Formula	Space group	System	Functional	Remark	Result
NH2- and NH-covered beta-phase Si3N4(0001) (6.0 and 6.0 per nm², respectively)	-	Hf atom (in a molecule with no bond to the surface; bonded to 4 O) of intact adsorbed Hf(OtBu)4, θ = 0.67 nm⁻²	r2SCAN on r2SCAN+rVV10 geometries	-	Bader charge on Hf in the ground state 2.53 e; net Bader charge of the core-ionized hafnium atom, core-hole charge included 2.67 e; core-hole-induced increase in the adsorbate's Bader electron count (overestimates CT) 0.05
hafnon (HfSiO4)	-	La–B complex (LaHf–BSi), q = 0	r2SCAN	-	Bader effective charge of an individual Hf atom at a distance of 5.1 Å from the defect center 2.71 e
amorphous HfO2 with 6.7 F atoms/nm²	-	surface Hf atom (bonded to 5 O and F, and to F of the adsorbate; 3.3 Å below the adsorbate-free surface's top heavy atom) beside intact adsorbed SiF4, θ = 0.84 nm⁻²	r2SCAN on r2SCAN+rVV10 geometries	one small patch, and a learned potential made the glass; the surface is metastable, as it has a lower form; a bond of the surface opens	Bader charge on Hf in the ground state 2.68 e; net Bader charge of the core-ionized hafnium atom, core-hole charge included 2.83 e
Hf adatom on freestanding h-BN (monolayer) with a Stone-Wales bond-rotation defect	-	deposited from above, final relaxed position	r2SCAN+rVV10	the atom heals the defect	Q_B(Hf) 2.12 e; Hirshfeld-partitioned spin magnetization on Hf 0.00 Bohr magnetons; total magnetization 0.0 Bohr magnetons; shortest Hf–N interatomic distance 2.02 Å; shortest Hf–B interatomic distance 2.35 Å
RuAl	Pm-3m, no. 221	substitutional Hf on the Al site (HfAl)	r2SCAN	-	net Bader charge of hafnium 1.61 e; local magnetic moment on Hf 0 Bohr magnetons; relaxation volume ΔV_rel 7.8 Å³; d_min(Hf-Ru) 2.66 Å; d_min(Hf-Al) 2.99 Å
CoSi2	Fm-3m, no. 225	substitutional Hf on the Si site (HfSi)	r2SCAN	-	net Bader charge of hafnium 1.57 e; local magnetic moment on Hf 0 Bohr magnetons; relaxation volume ΔV_rel 11.5 Å³; d_min(Hf-Co) 2.41 Å; d_min(Hf-Si) 2.74 Å
HfZrO4	Pc	C on O's site next to La on Zr's site, polar orthorhombic phase, Hf and Zr in alternate (001) planes, charge -1, on the O site with 2 Hf at 2.13 to 2.25 Å and 2 Zr at 2.13 to 2.26 Å	r2SCAN	-	Bader effective charge of an individual Hf atom at a distance of 4.9 Å from the defect center 2.65 e
bare InAs (110) substrate	-	Hf atom (in C6H18HfN3; bonded to 3 N, and to As of the surface) of the adsorbed product of the step Hf(NMe2)4 → Hf(NMe2)3* + NMe2*, θ = 0.64 nm⁻²	r2SCAN on r2SCAN+rVV10 geometries	the product may have lower forms	Bader charge on Hf in the ground state 2.19 e; net Bader charge of the core-ionized hafnium atom, core-hole charge included 2.09 e; core-hole-induced increase in the adsorbate's Bader electron count (overestimates CT) 0.38
TiN(111)/a-HfO2/TiN(111) stack with 5.2 extra O atoms per nm²	-	Hf atom (bonded to 7 O at 2.04 to 2.24 Å; 4.8 Å into the amorphous HfO2 from the electrode's outer plane) in a stack	r2SCAN	one small model of the interface; the stack has a lower, rebuilt form	Bader charge on Hf in the ground state 2.72 e
bare AlN (10-10) substrate	-	Hf atom (in C9H24HfN3; bonded to 3 N, and to 2 N of the surface) of reacted Hf(NEtMe)4 (split into C9H24HfN3 (on Al and N) and C3H8N (on Al)), θ = 0.59 nm⁻²	r2SCAN on r2SCAN+rVV10 geometries	other products may be lower	Bader charge on Hf in the ground state 2.35 e; net Bader charge of the core-ionized hafnium atom, core-hole charge included 2.26 e; core-hole-induced increase in the adsorbate's Bader electron count (overestimates CT) 0.47
ZnO(10-10) (wurtzite, clean surface)	-	Hf atom (bonded to 4 Cl, and to 2 O of the surface) of intact adsorbed HfCl4, θ = 0.75 nm⁻²	r2SCAN on r2SCAN+rVV10 geometries	-	Bader charge on Hf in the ground state 2.46 e
cubic Y2O3	Ia-3, no. 206	H–Hf complex (H_i–Hf_Y), charge 0, on the Y site with 6 O at 2.28 Å, atom: Hf with 6 O at 2.06 to 2.14 Å, part of the defect	r2SCAN	-	ground-state Bader charge of Hf 2.62 e